Simulation summary

[r²SCAN] DyLu₃Hg₄ (space group #229): V/N = 24.1 Å³ per atom
[r²SCAN] AgUS₃ (space group #12): bulk modulus B = 26 GPa